DFT results

## (101̄0)-oriented Co₂Pd surface (P3̄m1, no. 164), film thickness 9.1 Å
DFT (PBE) results
average nearest-neighbour interatomic distance: 2.435 angstrom
z_max − z_min of the slab's atomic positions: 7.620 angstrom
minimum atomic pair distance r_min: 2.322 angstrom

## aluminum antimonide, (112̄0)-oriented film, approximately 11 Å thick, with P on the outermost Sb sites
DFT (PBEsol) results
average nearest-neighbour interatomic distance: 2.476 angstrom
separation of the outermost nuclei along the surface normal: 8.216 angstrom
distance from a substituted site to the nearest host atom in the film: 2.332 angstrom